DFT results

| Formula | Space group | Method | Remark | Highest zone-center phonon frequency [cm-1] |
|---|---|---|---|---|
| NOZr$_{3}$ | #148 | MACE-MPA-0 (machine-learned potential) | without LO-TO splitting | 495 |
| Ba$_{2}$CuP$_{2}$Pd | #187 | SevenNet-0 (machine-learned potential) | without LO-TO splitting | 174 |